Simulation summary

| compound | symmetry | system | functional | result | measured |
|---|---|---|---|---|---|
| HgSb | No. 61 | - | r2SCAN+rVV10 | formation enthalpy 0.0 eV per atom | - |
| wurtzite aluminium arsenide | No. 186 | wavelength: 355, thickness: 2000, diameter: 50, bias: 3, gap: HSE06, bands: semilocal | HSE06, with r2SCAN's spin-orbit correction | calculated band gap energy E_g of the photodiode material 2.28 eV | - |
| SbSeS₅ | No. 1 | - | r2SCAN+rVV10 | net spin moment 0.0 Bohr magnetons per atom | - |
| Ti₂NbB₆ | No. 191 | spin-orbit: if heavy | DFT-r2SCAN | ρ(300 K) for 8 nm × 8 nm wire (r2SCAN, SOC-corrected where applicable) 19.0 micro-ohm cm | - |
| orthorhombic dicobalt phosphide(201) slab | - | - | DFT-r2SCAN | E_vac − E_F 4.7 eV | - |
| pyrite-type MgSe₂ | - | gap: G0W0, wavelength: 193, period: 100, width: 30, height: 150 | Meep, on r2SCAN with the gap of G0W0 from r2SCAN | wire-grid extinction ratio (ER) at λ = 193 nm 37.7 dB; transmittance of the wire-grid polariser at a wavelength of 193 nm 20 % | - |
| RuOs₃Ge₄ | No. 146 | - | r2SCAN+rVV10 | bulk modulus 202 GPa | - |
| Cd3ZnSe4 | P-43m | (100) surface | DFT-r2SCAN | surface formation energy 0.5 J/m² | - |
| ε-bismuth trioxide | No. 56 | - | r2SCAN+rVV10 | ρ_calc 8.94 g/cm³; decomposition energy (negative if stable) 14 meV per atom; cohesive energy (E_coh) 4.06 eV per atom | Bi2O3 (P21/c): cohesive energy 1735.6 kJ/mol (298.15 K, enthalpy of atomisation at 298 K); Bi2O3 (α (bismite), P21/c): density 9.371 g/cm³ (X-ray) |
| CoGa₂ | No. 123 | - | DFT-r2SCAN | formation enthalpy -0.2 eV per atom | - |
| diindium triselenide | No. 36 | - | r2SCAN+rVV10 | ρ_calc 5.93 g/cm³; decomposition energy (negative if stable) 5 meV per atom; cohesive energy (E_coh) 3.35 eV per atom | In2Se3 (hexagonal): density 5.8 g/cm³ (298 K); In2Se3 (phase not stated): cohesive energy 3.05 eV per atom (heats of formation) |
| BaSrHgGe | No. 216 | - | DFT-r2SCAN | net spin moment 0.0 Bohr magnetons per atom | - |